Computed values

[ωB97X-D3(BJ)] gaseous SnMe(OH)3⁻, doublet, anion of: trihydroxo(methyl)tin: minimum Hirshfeld spin population ρs of an individual OH ligand = 0.01, maximum spin population on an individual hydroxide ligand from Hirshfeld analysis = 0.18
[DFT-PBEsol] 5-atom Al cluster on the Rh(111) surface, most stable of the structures adsorbed flat: smallest Al-Al separation within the cluster = 2.75 Å, shortest distance to a surface Rh atom = 2.40 Å, qB(cluster) = 5.55 e, sum of the Hirshfeld spin moments of the cluster atoms = 0.0 Bohr magnetons, energy to detach the cluster from the support with its shape held frozen (positive if bound) = 15.47 eV
[HSE06 on r2SCAN geometries] amorphous InGaZnO4, Zn atom (bonded to 5 O; 2.80 Å from the defect) at interstitial H (charge +1; as a hydroxyl; nearest metals Ga at 2.4 Å, Zn at 2.5 Å, Zn at 2.7 Å, Zn at 2.8 Å and Ga at 2.9 Å) (remark: such values missed their lab check; a learned potential made the glass; includes a lasting rearrangement of the glass): QCC C_Q for Zn-67 = -33.0 MHz
[HISS] diamond-cubic Ge [Fd-3m], N on Ge's site, net spin 1 μB at charge 0 and 0 μB at charge -1, in a metastable form at charge 0 (remark: from an extrapolated curve; such barriers missed their lab check, and real ones can be far lower): height of the crossing point above the initial-state minimum in the configuration coordinate diagram, electron capture at q = 0 = 0.03 eV, classical hole capture barrier at charge -1 from the configuration coordinate diagram = 0.02 eV
[rev-vdW-DF2] Ti(NH2)CpCl adsorbed on N/Ti-terminated TiN(100): internal Ti-Cl bond length of the adsorbate = 2.37 Å, internal Ti-N bond length of the adsorbate = 2.06 Å
[RPBE] body-centred cubic W(110) / C / body-centred cubic W(110) stack with C at 3.5 × 10¹⁴ cm⁻², stack order bottom → top, close-packed rows ∥ (remark: the same calculation in r2SCAN missed its lab check; an idealized interface): work of separation for the easiest cleavage plane = 5.29 J m-2
[DFT (r2SCAN)] intact N2 molecule in the interstitial space of amorphous In–Ga–Zn oxide (In/Ga/Zn = 2/1/1), adjacent to a void, where the charge 0 state is an N2 molecule with one N bound to In (2.43 Å) and one bound to no metal, Fermi energy at the conduction band edge, relative to gaseous N2 (remark: a learned potential made the glass; not checked against measurements; without dispersion; one site in one model): energy of formation for charge state 0 = 1.79 eV
[HSE06 on r2SCAN geometries] amorphous indium gallium zinc oxide with an atomic ratio of In:Ga:Zn = 1:3:2, In atom (bonded to 6 O; 2.78 Å from the defect) at interstitial H (charge -1; as a hydroxyl; nearest metals Zn at 2.4 Å, In at 2.7 Å, In at 2.8 Å, Ga at 2.8 Å and Ga at 3.0 Å) (remark: such values missed their lab check, which had only other elements; a learned potential made the glass; it may ionize in a larger cell; metals trap two of the electrons, and in HSE06 such forms are almost never as stable as charge +1): ¹¹⁵In NMR quadrupolar coupling parameter C_Q = -141 MHz
[RPBE on r2SCAN geometries] CoSi2 [Fm-3m], Pt on Co's site (remark: not checked against measurements): solution energy of Pt relative to bulk Pt and bulk Co = -0.01 eV
[LAK] Rh3Ga5 [P-1], r2SCAN structure, axes a < b < c: resistivity × mean free path (constant MFP, based on direction-averaged conductivity) = 51.2 ×10⁻¹⁶ Ω m²
[HSE06 on r2SCAN geometries] Si-substituted In2O3 (Ia-3, 3.12% of In atoms replaced, dopant density 9.5×10²⁰ cm⁻³), neutral dopant in a periodic supercell, site coordinated by 6 O, undoped r2SCAN lattice parameters, site symmetry -3, without SOC (remark: this method missed its lab check; another form is close in energy, and other methods may prefer it): theoretical ΔEg (undoped host, same electron density, jellium background) = -0.108 eV, absorption-edge blueshift for the pristine host with as many added electrons and a uniform compensating background = 1.134 eV, m*_opt (undoped host + jellium, same electron concentration) = 0.368 m_0, bare plasma energy of the jellium-doped host at the same electron density = 1.89 eV
[HISS] monoclinic HfO2, titanium on the hafnium site (TiHf), total magnetic moment 1 μB for q = -1 and 2 μB for q = -2 (remark: the host also self-traps holes; such values missed their lab check): vertical luminescence energy for valence-band hole capture, initial defect charge -2 = 4.83 eV
[transition-state theory on r2SCAN+rVV10] amorphous Si40O40N18C10H14 cell representing SiOCN with 11 at.% H, reaction Si-N + H2O → Si-OH + H-N of one molecule with one Si-N bond, one representative bond, length 1.72 Å, reacting Si center with 2 O and 2 N neighbors, departing N with 3 Si at 122° and 127° relative to the bond (remark: not checked against measurements; the glass is a bond-switching model; the attacked bond doesn't fully break; no tunnelling or back reaction): log₁₀(k0/s⁻¹) at 900 °C, with the zero-point term absorbed into the prefactor k0 = 12.5
[HSE06 on r2SCAN geometries] amorphous GaZnO_x (Ga/Zn = 1/2), Zn atom (bonded to 4 O; 2.33 Å from the defect) at interstitial H (charge +1; as a hydroxyl; nearest metals Zn at 2.3 Å, Ga at 2.4 Å, Ga at 2.8 Å, Zn at 3.0 Å and Zn at 3.1 Å) (remark: such values missed their lab check; a learned potential made the glass; includes a lasting rearrangement of the glass): QCC C_Q for Zn-67 = 23.0 MHz
[r2SCAN+rVV10] bare Al(111), Cl atom (bonded to Al of the surface) of the adsorbed product of the step MoCl4* → MoCl3* + Cl* (earlier: MoCl5 dissociates at its bond to Cl), coverage 0.91 per nm² (remark: the product may have lower forms): length of the Cl-Al bond to the substrate = 2.11 Å, height relative to the topmost heavy atom of the surface before adsorption = 3.5 Å
[optB88-vdW//rev-vdW-DF2] fragmentation of adsorbed CH3C(CH2)NCCH2 into CH3C(CH2)N and CH2C adspecies on Si-terminated NiSi2(111) (remark: the same calculation in rev-vdW-DF2 missed its lab check): activation energy (Ea) relative to the adsorbed reactant state = 1.08 eV, apparent activation barrier, referenced to the gas-phase reactant = -1.33 eV
[DFT (r2SCAN)] F-decorated O vacancy near the interface of amorphous HfO2 on amorphous In2O3, at a depth of 1.3 Å in amorphous In2O3 from interface 1 (remark: one site in one model; a nearby site is lower; a lower state of another sort isn't counted; a lower structure may be missing; not checked against measurements): reaction energy for defect passivation using F2 molecules as source or sink of atoms, Fermi level at the middle of the amorphous In2O3 band gap (exothermic negative) = -3.12 eV, defect passivation energy using HF precursor, 1/2 H2 released, mid-gap Fermi level of amorphous In2O3 (negative = energy released) = -0.30 eV
[r2SCAN+rVV10] LiF(100), reaction Li* + F* + Al(CH3)3(g) → Li vacancy + Li(CH3)(g) + AlF(CH3)2(g) at a top Li atom (originally bonded to 5 F), 1.18 nm² cell (remark: this method missed its lab check on which materials etch): ΔE_rxn per atom removed (overall reaction) = 4.66 eV
[rev-vdW-DF2//r2SCAN+rVV10] anatase TiO2(001) bearing 4.7 terminal OH groups per nm², after uptake of 3.1 HCl per nm², 1.28 nm² surface cell: vacuum potential energy step change from the unmodified surface, relative to the deep-slab potential = 0.16 eV
[HSE06 on r2SCAN geometries] amorphous indium gallium zinc oxide with an atomic ratio of In:Ga:Zn = 1:4:1, O atom (neighbours Ga at 1.85 Å (which has 4 O), Ga at 1.87 Å (4 O), Zn at 1.97 Å (5 O); 2.51 Å from the defect) at interstitial H (charge -1; as H on metal; nearest metals Ga at 1.6 Å, Zn at 2.5 Å, Ga at 2.7 Å, In at 2.9 Å and In at 3.3 Å) (remark: such values missed their lab check; a learned potential made the glass; usually not the lowest form at this charge): C_Q (e²qQ/h) of ¹⁷O = 5.69 MHz, EFG asymmetry parameter η = 0.41
[hybrid DFT (HSE06)] cubic diamond (C), substitutional mercury dopant (HgC), total magnetic moment 3 μB for q = +1 and 2 μB for q = 0 (remark: the spin is unsure): (+/0) defect level above the top of the valence band = 1.70 eV, donor ionization energy (+/0) = 3.59 eV
[r2SCAN+rVV10] 2H-WSe2, interstitial tantalum atom (Ta_i): distance between Ta and its nearest neighbor Se in the 0 charge state = 2.29 Å, distance between Ta and its nearest neighbor Se in the -2 charge state = 2.31 Å
[HSE06 on r2SCAN geometries] amorphous In-Ga-Zn oxide (In:Ga:Zn = 3:1:2), O atom (bonded to 3 In and 1 Zn at 2.07 to 2.31 Å), defect-free, quenched sample 2 (remark: such values missed their lab check; a learned potential made the glass; the sign means little, as η is near 1): C_Q (e²qQ/h) of ¹⁷O = -2.62 MHz
[optB88-vdW//rev-vdW-DF2] elementary step *AlBr → *Al + *Br on Mo(111) (remark: this method puts whole depositions too far uphill): ΔE of reaction with adsorbates at infinite separation = -0.49 eV
[DFT (r2SCAN)] face-centred cubic copper (100) with a thin melt-quenched TaN cap layer, layer loading 45 atoms per square nanometre, mean of 2 model structures, 102 Å² cell in plane (remark: a learned potential made the layer): d_Cu-N (mean, added atom–substrate bonds) = 2.04 Å, d_Cu-Ta (mean, added atom–substrate bonds) = 2.88 Å
[DFT-PBEsol] OsScB2 [No. 62], DFT-r2SCAN optimised structure, b0 < a0 < c0: average carrier speed at the Fermi level = 2.42 ×10⁵ m/s
[BEEF-vdW on rescaled rev-vdW-DF2 geometries] Sn occupying a single Ru vacancy in CsCl-type RuSi, 0.2 Å below the mixed Ru–Si termination of the (110) surface, off-site relaxation of Sn (remark: the same calculation in rev-vdW-DF2 missed its lab check on pure metals): substitution energy referenced to solid α-Sn and solid Ru = 1.37 eV, E_seg (vs. equivalent site 4.2 Å deep, negative when this site is preferred) = -3.57 eV
[DFT (r2SCAN)] β-Ga2O3 [C2/m], Fe on Ga's site next to interstitial H, charge +1, at a 6-fold site of Ga, Cs symmetry, local vibrational mode: the 2nd highest of 3, a bend or wag of H across its bond to O: fractional contribution of the defect's hydrogen atom to the kinetic energy of the mode = 0.96, fractional contribution to the kinetic energy of the mode from one oxygen atom located 1.06 Å from the defect hydrogen = 0.03
[HSE06 on r2SCAN geometries] Ge (Fd-3m) with In on 1.85% of the Ge sites (8.1×10²⁰ cm⁻³), periodic array of neutral dopants, at the undoped r2SCAN lattice, no spin-orbit coupling, conduction band edge taken at L (remark: this method missed its lab check): Burstein–Moss shift of the undoped host at the same hole concentration in the rigid-band approximation = 0.669 eV, optical effective mass of the undoped host at the same hole concentration in the rigid-band approximation = 0.296 m_0, unscreened ħω_p (undoped host, rigid bands, same hole concentration) = 1.94 eV
[rev-vdW-DF2] SiIN(CH3)2(ads) on Si-terminated TiSi2(111), C54 phase (remark: this method missed its lab check): E_f vs. CH4(g), NH3(g), SiH4(g), HI(g) and H2(g) = -0.28 eV
[r2SCAN+rVV10] rutile TiO2/SiO2 (110) superlattice, 2 and 2 cation planes in turn, stress-free, space group Pmma, the ideal rutile cell's axes a ≤ b (remark: this method missed its lab check; functionals disagree on whether it's polar; undoped rutile TiO2 comes out much too soft): wavenumber of the soft transverse optical phonon polarised along a = 187 cm⁻¹, b-axis soft-mode frequency = 187 cm⁻¹, soft-mode frequency along the c axis = 40 cm⁻¹, soft-mode fraction of the ionic dielectric tensor component ε_ion,aa = 0.42, soft-mode share of the b-axis lattice permittivity = 0.42, soft-mode fraction of the ionic dielectric tensor component ε_ion,cc = 0.93
[PBEsol on HSE06 geometries] diamond cubic Si, substitutional carbon dopant complexed with a substitutional antimony dopant (CSi–SbSi), charge 0, spin 1/2, about C3v symmetry, nucleus: Si with 4 Si at 2.36 Å, 8.08 Å from the atom with the most spin, mean of 3 alike: ∫(ρ↑ − ρ↓) dV over the atom's Voronoi cell = 0.014 electrons